First-principles data

| Formula | System | Functional | IAO partial charge of W [e] | Intrinsic atomic orbital charge on the ethylene glycol ligand [e] | Average IAO charge per oxo ligand [e] | Intrinsic atomic orbital (IAO) charge of the aqua ligand [e] | IAO charge on the most positive H [e] |
|---|---|---|---|---|---|---|---|
| WO₃(C₂H₄O₂)(H₂O)²⁻ ion in water solution | distorted octahedral, singlet, ligand bound by 2 alcohol O; ligand, in any protonation state: ethylene glycol | ωB97M-V/SMD//B3LYP-D4 with no outer waters | 1.97 | -1.20 | -0.94 | 0.05 | 0.413 |